Computed values

Q: What does GGA-PBEsol give for an adsorbed Cu monomer on Al(111) with a quarter monolayer of Cu alloyed into the top layer (remark: the same calculation in r2SCAN+rVV10 missed its lab check on metal adatoms; the adatom is partly embedded, or the surface buckles under it; the added element's arrangement is assumed)?
A: The adsorption energy from the free atom (negative if bound) is -3.886 eV.

Task: estimate the HSE result for boron substituting for phosphorus in ordered Ga$_{0.25}$Al$_{0.75}$P [P$\bar{4}$3m, #215] (alloy with an ordered atomic arrangement).
Answer: transition level above valence band (0/-1) 0.55 eV, transition level below conduction band (0/-1) 1.75 eV, transition level above valence band (-1/-2) 1.19 eV and transition level below conduction band (-1/-2) 1.11 eV

Q: What does HSE06 on r2SCAN+rVV10 geometries give for layered hexagonal ZnO alloyed with Mn (16.7% of the cation sublattice), flat layers imposed (zero external stress, random alloy modelled by one Zn$_{40}$Mn$_{8}$O$_{48}$ SQS) (remark: not checked against measurements)?
A: The highest filled level relative to the wurtzite phase's (aligned at the anions) is 0.52 eV and the lowest empty level relative to the wurtzite phase's (aligned at the anions) is 0.07 eV.

Q: What does r²SCAN give for aluminum substituting for carbon in 4H-SiC (k configuration on the C sublattice, M(q = +4) = 1 μ_B, M(q = +3) = 2 μ_B) (remark: it has rearranged away from the named sites; the spin is unsure; a lower electronic state was found; one vibration describes it poorly; one charge would lose its carrier to a band; from an extrapolated curve; such barriers missed their lab check, and real ones can be far lower)?
A: The Marcus capture barrier (electron capture at charge +4) is 0.97 eV and the Marcus capture barrier (hole capture at charge +3) is 0.24 eV.

Q: What does B3LYP-D4/C-PCM with 12 explicit outer waters give for [Cd(H$_{2}$PO$_{4}$)$_{2}$(H$_{2}$O)$_{4}$] dissolved in water (octahedral, singlet, ligand bound by 2 phosphoryl O, protonated at phosphoryl O ×4; ligand, in any protonation state: phosphate)?
A: The mean bond length from Cd to the ligand's phosphoryl O is 2.333 Å, the mean bond length from Cd to water is 2.351 Å, the number of hydrogen bonds donated to the outer waters is 8 and the number of hydrogen bonds accepted from the outer waters is 8.

Q: What does r2SCAN+rVV10 give for the ligand transfer F* + Al(CH3)3 → CH3* + AlF(CH3)2, which hands CH3 to a top Al atom (originally bonded to 2 O and 2 F; already with 2 CH3 in place of as many F) on fluorinated α-Al$_{2}$O$_{3}$(0001) with 10.2×10¹⁴ F/cm² (1.37 nm² surface cell) (remark: this method missed its lab check on barriers; a lower path may exist; other bonds change too; the barrier may be largely the molecule's release from another site; the product has a lower form; the starting surface has a lower form)?
A: The overall barrier (largest rise from any state to a later one, desorption included) is 4.21 eV.

Task: estimate the r2SCAN+rVV10 result for the etch step HBr(g) → Br (on 1 Cu) + H (on 1 O), with the surface's Cu-Cu formed, and Cu-Cu parted (HBr splitting its H-Br bond, starting over Cu and O) on bare Cu2O(111) (1.24 nm² cell) (remark: not checked against measurements; the surface is metastable, as it has a lower form).
Answer: reaction energy (from the separated reactants to the product) -2.07 eV

Task: estimate the HSE result for nitrogen substituting for oxygen in hafnon (HfSiO$_{4}$) (M$_{tot}$ = 1 μ_B at q = 0, M$_{tot}$ = 0 μ_B at q = -1) (remark: such energies were too low in their lab check).
Answer: vertical emission energy if radiative (electron capture at charge 0) 3.38 eV, vertical photoionization energy (electron release from charge -1) 5.89 eV, vertical emission energy if radiative (hole capture at charge -1) 1.36 eV and vertical photoionization energy (hole release from charge 0) 3.87 eV

Q: What does PBEsol on HSE06 geometries give for a substitutional tellurium atom paired with a fluorine interstitial in diamond cubic Si (charge 0, spin 1/2, about C3v symmetry, nucleus: Si with 4 Si at 2.35 to 2.36 Å, 5.79 Å from the atom with the most spin, mean of 6 alike) (remark: the cell is far too small for this state; sensitive to the k-mesh; the isotropic part lacks core polarization)?
A: The isotropic ²⁹Si hyperfine coupling a is -18.3 MHz and the axial ²⁹Si hyperfine coupling b (A∥ = a + 2b) is -0.27 MHz.

Q: What does transition-state theory on rev-vdW-DF2//r2SCAN+rVV10 give for the reaction H2(g) → H* + H* (dissociative adsorption) at the two atoms of one dimer (bare As and bare As) on clean AlAs(001)-c(4×4)β (the dimer is the middle one of its block, 1.28 nm² cell) (remark: r2SCAN+rVV10 missed its lab check on barriers)?
A: The log10 of the rate of crossing the barrier in s⁻¹ (from the gas at 1 Torr, per free site, 400 °C) is -11.0, the log10 of the rate of crossing the barrier in s⁻¹ (from the gas at 1 Torr, per free site, 550 °C) is -8.2 and the log10 of the rate of crossing the barrier in s⁻¹ (from the gas at 1 Torr, per free site, 700 °C) is -6.3.

Q: What does ωB97M-V//r2SCAN+rVV10 with a CCSD(T) cluster correction give for the etch step (*O)3SiF + HF(g) + NH3(g) → (*O)2SiF2 + *OH + NH3(g) (HF breaking the Si-O back bond, with NH3 as the proton's relay) on amorphous SiO2 with 4.1 OH per nm² (at a site where one Si atom starts bonded to F at 1.59, O at 1.60, O at 1.63, O at 1.63 Å, 1.45 nm² cell) (remark: not checked against measurements; a better way to the gas may need less; one patch of a glass that a learned potential made; one site of one small amorphous model; the reference surface relaxed to a lower form; the surface is metastable, as it has a lower form)?
A: The desorption energy of the gaseous product is 0.68 eV.

Task: estimate the r²SCAN result for zirconium substituting for lanthanum paired with a vacancy on the lanthanum sublattice in hexagonal La$_{2}$O$_{3}$ [P$\bar{3}$m1, #164] (defect charge of -2).
Answer: Bader charge of O (mean over 2 atoms 4.7 Å from the defect's centre) -1.42 e, Bader charge of La (one atom 5.0 Å from the defect's centre) 2.10 e, Bader charge of La (one atom 5.9 Å from the defect's centre) 2.07 e and Bader charge of La (one atom 7.0 Å from the defect's centre) 2.07 e

Task: estimate the TASK on r2SCAN+rVV10 geometries result for a shorted MIM capacitor with a wurtzite Al$_{0.67}$Sc$_{0.33}$N(0001) dielectric and W(110) electrodes (8 cation planes thick, ordered alloy with zigzag chains of the rarer cation, bcc W strained to fit the film, abrupt single-domain model, with 1 N added for each outermost cation at its top interface) (remark: not checked against measurements; an electrode reconstructed).
Answer: difference between the polarities in the two interfaces' mean electron barrier (polarized up minus down) -0.47 eV

Task: estimate the harmonic transition-state theory on r2SCAN+rVV10//rev-vdW-DF2 result for the reaction SiHCl3* → SiHCl2* + Cl* on Si-terminated Mo3Si(110) precovered with 3.0 CO per nm² (1.35 nm² cell) (remark: the same calculation in rev-vdW-DF2 missed its lab check on clean surfaces' barriers; DFT didn't follow the whole path).
Answer: log10 of the forward rate constant in s⁻¹ (200 °C) 10.8, log10 of the forward rate constant in s⁻¹ (300 °C) 11.0, log10 of the forward rate constant in s⁻¹ (400 °C) 11.1 and log10 of the backward rate constant in s⁻¹ (300 °C, per site at unit coverages) 3.9

Task: estimate the rev-vdW-DF2 with HSE06 band edges result for a lithium interstitial in ordered PbZr$_{0.5}$Ti$_{0.5}$O$_{3}$ [R3m, #160] (using elemental reference phases for the atomic chemical potentials) (remark: a lower state may be missing; not checked against measurements).
Answer: formation energy with Fermi level in mid gap -1.24 eV and most stable charge with Fermi level in mid gap 1 e

Q: What does B3LYP-D4/C-PCM give for aqueous Si-N scission of Si(NH$_{2}$)$_{2}$(OH)-NH$_{2}$ (SiN cluster model) by 2 HF (3 extra explicit H2O, [preassociated etchant] = 1 M, associative mechanism) (remark: this method missed its lab check; ωB97M-V's Si-N barriers are far below those from measured etch rates)?
A: The Gibbs energy rise at 25 °C (between the two points that set ωB97M-V's barrier) is 36.7 kJ/mol.

Task: estimate the LC-ωPBE-D3(BJ)/SMD//B3LYP-D4 with no outer waters result for the aqueous conversion of [WO2(C2H4NO2)(OH)2]⁻ (distorted octahedral, singlet, ligand bound by 1 O on N and 1 carbonyl O, protonated at amide N) to [WO3(C2H4NO2)]⁻ (trigonal bipyramidal, singlet, ligand bound by 1 O on N and 1 carbonyl O, protonated at amide N) (balanced by liquid water; ligand, in any protonation state: acetohydroxamate) (remark: not checked against measurements).
Answer: standard Gibbs energy change at 25 °C 2.5 kJ/mol

Task: estimate the HSE result for Mo on Zn's site in ZnTe [F-43m] (remark: spin-orbit coupling matters here, and is left out; less sure for a partly filled d or f shell; a charge may not be stable).
Answer: transition level above valence band (+2/+1) 0.22 eV and transition level below conduction band (+2/+1) 2.10 eV

Task: estimate the r²SCAN result for an H atom (neighbours Zn at 1.77 Å (which has 3 O), In at 1.88 Å (4 O); nearest O at 2.80 and 2.83 Å) at an O vacancy with one H 3.1 Å away (charge 0; as H on metal; the missing O was bonded to 1 In, 1 Ga and 1 Zn; the metals nearest to the vacant site are In at 1.7 Å, Zn at 2.2 Å, Zn at 3.2 Å, In at 3.4 Å and Ga at 3.4 Å) in reduced-density amorphous InGaZnO$_{4}$ (ρ = 4.75 g cm⁻³) (remark: a learned potential made the glass; this form is never the stable one in HSE06).
Answer: net s spin on the atom (in its PAW sphere) 0.007 electrons

Q: What does r2SCAN-D4//ωB97X-D3(BJ) give for the product complex of the gas-phase ligand exchange PtH2(CH3)Cp + AlH3 → PtH3Cp + AlH2(CH3) (spin-zero state) (remark: not checked against measurements)?
A: The enthalpy at 298 K relative to the separated reactants is -124.9 kJ/mol.

Task: estimate the rev-vdW-DF2 result for H occupying interstitial sites beneath the TiN(100) surface (9.8 H/nm² adlayer (7 per cell), weakest-bound atom placed in its most stable position at most 2.15 Å beneath the surface, all others adsorbed) (remark: metastable, as a structure with two adatoms bonded lies lower).
Answer: height of H above the clean surface's top atoms -0.71 Å, distance from H to the nearest Ti 1.70 Å, distance from H to the nearest N 1.80 Å, distance from H to the nearest other H of the layer 2.79 Å and Bader charge of H -0.47 e

Task: estimate the binary-encounter-Bethe (BEB) theory on G0W0 levels//ωB97X-D3(BJ) result for gaseous CHI2 (name: diiodomethyl radical) (remark: this method missed its lab check).
Answer: peak total electron-impact ionization cross section 13.5 Å²

Q: What does one-shot HSE06 on r2SCAN+rVV10 orbitals and geometries give for a free-standing ZrO$_{2}$ slab (parent phase: tetragonal P42/nmc, orientation: (101), cation layers: 6) (bare slab with 2 Sc replacing Zr in the second cation layer and 1 oxygen vacancy per 45 Å² in-plane cell, indices in the 3.6 × 3.6 × 5.2 Å basis) (remark: not checked against measurements; the doped film is only metastable)?
A: The solution energy (taking up bixbyite Sc2O3 and giving off monoclinic ZrO2) is -0.050 eV per Sc.

Task: estimate the HSE result for strontium substituting for aluminum in ordered Ga$_{0.5}$Al$_{0.5}$Sb [P$\bar{4}$m2, #115] (alloy with an ordered atomic arrangement) (remark: spin-orbit coupling matters here, and is left out; may be too deep; not checked against measurements).
Answer: transition level above valence band (0/-1) 0.20 eV and transition level below conduction band (0/-1) 0.89 eV

Task: estimate the ωB97M-V//ωB97X-D3(BJ) result for the gas-phase protolysis YCp3 + CH3OH → Y(CH3O)Cp2 + CpH (remark: this method missed its lab check on activation energies; the saddle lies below the separated products).
Answer: activation enthalpy at 298 K (from separated reactants, singlet path) 4.2 kJ/mol

Task: estimate the rev-vdW-DF2//r2SCAN+rVV10 result for the ligand transfer F* + BCl3 → Cl* + BFCl2, which hands Cl to a top Sn atom (originally bonded to 6 F; already with 2 Cl in place of as many F) on SnF4(001) (1.65 nm² cell) (remark: r2SCAN+rVV10 missed its lab check on barriers).
Answer: activation barrier (from the adsorbed state) 0.46 eV, transition-state energy (relative to the separated reactants) 0.18 eV and reverse barrier (from the adsorbed products) 0.13 eV

Task: estimate the r²SCAN result for zirconium substituting for scandium paired with zirconium substituting for scandium in cubic Sc$_{2}$O$_{3}$ [Ia$\bar{3}$, #206] (global-minimum configuration found for each charge state) (remark: one charge would lose its carrier to a band; not checked against measurements).
Answer: transition level above valence band (0/-1) 4.62 eV, pressure coefficient of the transition level's height above the valence band (0/-1) 15 meV/GPa and pressure coefficient of the transition level's depth below the conduction band (0/-1) -7 meV/GPa

Task: estimate the r2SCAN with a full core hole result for an O atom (of a hydroxyl; neighbours Zn at 1.93 Å (which has 5 O), In at 2.08 Å (6 O); H at 0.996 Å; 1.0 Å from the defect) at interstitial H (charge +1; as a hydroxyl; nearest metals In at 2.6 Å, In at 2.6 Å, Zn at 2.7 Å, In at 2.8 Å and In at 3.3 Å) in a-InGaZnO (In:Ga:Zn = 10:1:1) (broadening = 1 eV, energy calibrated to expt. ZnO peak) (remark: not checked against measurements; a learned potential made the glass).
Answer: peak cross-section of the O K-edge absorption (1st of 3 peaks) 0.83 Mb, peak cross-section of the O K-edge absorption (2nd of 3 peaks) 0.92 Mb and peak cross-section of the O K-edge absorption (3rd of 3 peaks) 0.86 Mb

Q: What does LC-ωPBE-D3(BJ)/SMD//B3LYP-D4 with no outer waters and a literature proton hydration energy give for the aqueous protolytic equilibrium [Ce(C$_{6}$H$_{6}$O$_{7}$)(H$_{2}$O)$_{5}$]²⁺ ⇄ [Ce(C$_{6}$H$_{5}$O$_{7}$)(H$_{2}$O)$_{5}$]⁺ + H⁺ (ligand, in any protonation state: citrate) (remark: the same calculation in ωB97M-V/SMD missed its lab check; the method's mean absolute error on like measurements is 4.1 log units)?
A: The pKa at 25 °C is 0.4.

Q: What does G0W0@ωB97X-D3(BJ)//ωB97X-D3(BJ) give for gaseous BH(NEt2) (name: (diethylamido)hydridoboron) (remark: not checked against measurements)?
A: The binding energy of occupied level 1 (counted from the highest, with levels of like energy grouped) is 7.6 eV, the binding energy of occupied level 2 (counted from the highest, with levels of like energy grouped) is 9.8 eV, the binding energy of occupied level 3 (counted from the highest, with levels of like energy grouped) is 12.4 eV, the binding energy of occupied level 4 (counted from the highest, with levels of like energy grouped) is 12.7 eV, the binding energy of occupied level 5 (counted from the highest, with levels of like energy grouped) is 13.1 eV and the binding energy of occupied level 6 (counted from the highest, with levels of like energy grouped) is 13.5 eV.

Q: What does ωB97M-V/C-PCM//B3LYP-D4 give for the aqueous cleavage of the In-O bond of In(OH)2(H2O)-OGa(OH)2(H2O) (a cluster model of an oxide of In, Ga, Zn or Sn, such as IGZO or ITO) by H2O2 (keeping its O-O bond) (extra explicit waters: 3, etchant: 1 M, path: new group binds to the metal first) (remark: this method missed its lab check; includes the metal's uptake of water; the metal may hold too few waters; forms with a further bridge, which can be much lower, were left out)?
A: The Gibbs energy of the reactant complex relative to the separated reactants (25 °C) is -66.1 kJ/mol and the Gibbs energy of the third transition state relative to the separated reactants (In-O breaks, 25 °C) is -29.3 kJ/mol.

Task: estimate the RPBE//rev-vdW-DF2 result for the elementary step HBr* → Br* + H* on the (111) surface of Al$_{3}$Sc terminated by both Al and Sc, pre-covered with 8.6 Br per nm² (surface cell area 1.16 nm²) (remark: the barrier may be too low, as DFT didn't follow the whole path).
Answer: activation barrier from the adsorbed reactant 1.20 eV, reverse activation barrier from the separately adsorbed products 0.96 eV and energy of the transition state relative to the gas-phase reactant 1.28 eV